Computed values

* Ga-doped m-ZrO$_2$ (P21/c), 12.5 cat% Ga, with 3.12% compensating O vacancies, stress-free, one quasi-random Zr28Ga4O62 cell: PBEsol (remark: not checked against measurements) pseudocubic short-axis length 5.076 Å, b$_{pc}$ (a$_{pc}$ ≤ b$_{pc}$ ≤ c$_{pc}$) 5.187 Å, pseudocubic long-axis length 5.253 Å
* second transition state in the aqueous cleavage of the Si-Si bond of Si(OH)3-SiH3 (a cluster model of silicon) by H2F3⁻, 3 further explicit waters, etchant at 1 mol/L, associative path; at this point: Si-Si breaks and 4 H transfers: ωB97M-V/SMD//B3LYP-D4 Wiberg bond order between the central Si and the leaving Si 0.15, IAO atomic charge at the Si centre 1.95 e, leaving Si atom charge (IAO) -0.30 e
* reaction Cu(hfac)(vtms)* → Cu(CF3C(O)CC(CF3)O)(vtms)* + H* on Al-terminated θ-CuAl2(001) precovered with 15.9 Al per nm², 1.83 nm² cell, hfac: hexafluoroacetylacetonate, vtms: vinyltrimethylsilane, SiC5H12: harmonic transition-state theory on RPBE//rev-vdW-DF2 (remark: the barrier may be far too high, as the path may not begin at the reactant's lowest pose; may be too fast, as any rise to the separated fragments isn't counted) log10 γ at 300 °C, γ = reaction probability per gas-surface collision -17.7
* the reaction CHC(O)CHC(C)O* → CC(O)CHC(C)O* + H* on Mo(111): harmonic transition-state theory on rev-vdW-DF2 (remark: this method missed its lab check on barriers) log₁₀ of the forward rate constant k$_f$ (s⁻¹) at 200 °C 5.3, log₁₀ of the forward rate constant k$_f$ (s⁻¹) at 300 °C 6.7, log₁₀ of the forward rate constant k$_f$ (s⁻¹) at 400 °C 7.7, log₁₀(k_−1/s⁻¹), reverse step, per site with θ = 1 for each reacting adsorbate, T = 300 °C 6.3
* aluminum arsenide (F$\bar{4}$3m, No. 216), in shear on (111) along [1-10], other stresses relaxed: r²SCAN interatomic distance of the most elongated Al-As neighbor pair at 17.5% applied shear strain 2.482 Å, interatomic distance of the most elongated Al-As neighbor pair at 21% applied shear strain 2.492 Å, interatomic distance of the most elongated Al-As neighbor pair at 24.5% applied shear strain 2.502 Å, interatomic distance of the most elongated Al-As neighbor pair at 28% applied shear strain 2.514 Å, interatomic distance of the most elongated Al-As neighbor pair at 31.5% applied shear strain 2.527 Å, interatomic distance of the most elongated Al-As neighbor pair at 35% applied shear strain 2.539 Å
* amorphous In-Ga-Zn oxide (In:Ga:Zn = 1:2:1), H atom (neighbours Zn at 1.72 Å (which has 4 O); nearest O at 2.29 and 2.31 Å) with the most spin in its sphere at interstitial H (charge 0; as H on metal; nearest metals Zn at 1.7 Å, Ga at 2.3 Å, Ga at 2.6 Å, Ga at 2.9 Å and Ga at 3.0 Å): HSE06 on r2SCAN geometries (remark: a learned potential made the glass; this form is never the stable one in HSE06) ¹H isotropic hyperfine parameter a 1081 MHz, smallest-magnitude principal value of the ¹H hyperfine tensor 1079 MHz, middle eigenvalue of the ¹H hyperfine matrix (ordered by magnitude) 1080 MHz, ¹H hyperfine coupling tensor principal component (largest in magnitude) 1083 MHz
* pristine tungsten (100) surface, one impact of a neutral 8 eV He atom, incident along the normal, on a line that passes 1.45 Å from W at the top and 1.70 Å from W at the top, slab at 0 K, depths below the host's highest atom, negative above it: r2SCAN molecular dynamics (remark: one trajectory, not a mean) distance between the projectile and the closest atom at time 0.7 fs 3.49 Å, distance between the projectile and the closest atom at time 4 fs 2.91 Å, distance between the projectile and the closest atom at time 7.4 fs 2.37 Å, distance between the projectile and the closest atom at time 10.9 fs 1.90 Å, distance between the projectile and the closest atom at time 14.9 fs 1.59 Å, distance between the projectile and the closest atom at time 20.4 fs 1.65 Å
* one NH$_3$ molecule on free-standing nanoporous monolayer h-BN (one six-atom ring removed, 6 rim atoms each terminated by one H), at the transition state for passing through: HSE06-D3(BJ) on r2SCAN+rVV10 geometries (remark: the gas bonds to the opening on its way, and may stay there; the molecule can also react with the sheet) calculated zone-center energy gap in a periodic sheet of 72 atoms 5.52 eV
* gaseous BHF2, name: difluoroborane: ωB97X-D3(BJ) ω$_{harm}$ (mode 1 of 6, numbered by increasing wavenumber) 535 cm⁻¹, ω$_{harm}$ (mode 2 of 6, numbered by increasing wavenumber) 928 cm⁻¹, ω$_{harm}$ (mode 3 of 6, numbered by increasing wavenumber) 1093 cm⁻¹, ω$_{harm}$ (mode 4 of 6, numbered by increasing wavenumber) 1176 cm⁻¹, ω$_{harm}$ (mode 5 of 6, numbered by increasing wavenumber) 1428 cm⁻¹, ω$_{harm}$ (mode 6 of 6, numbered by increasing wavenumber) 2705 cm⁻¹
* Cl-covered Ge(110), reaction GeH4(g) + Cl* → H* + GeH3Cl(g) (exchange with a surface group; the two bonds swap partners) at a surface Ge atom, 1.36 nm² cell: rev-vdW-DF2//r2SCAN+rVV10 (remark: not checked against measurements; includes a rearrangement after desorption; includes the strain of a crowded layer) desorption energy of the gaseous product -1.12 eV
* B2 OsAl: r2SCAN + Boltzmann transport (remark: this method missed its lab check) electron mean free path at 295 K, ρλ/ρ$_{ph}$ 8.66 nm, current-weighted electron MFP at 295 K 9.21 nm
* SiO$_2$(101) surface (α-cristobalite) bearing 4.9 OH/nm² as single silanols, reaction O-H* + SiH3(NSi2H6) → O-SiH3* + disilazane (first ligand exchange), 1.63 nm² cell: RPBE//r2SCAN+rVV10 (remark: not checked against measurements) E$_{ads}$ before reaction (negative = bound) 0.19 eV, energy change on going from the separated reactants to the separated products -0.40 eV, pre-desorption reaction energy, from separated reactants to adsorbed products -0.15 eV, desorption energy of the gaseous product -0.24 eV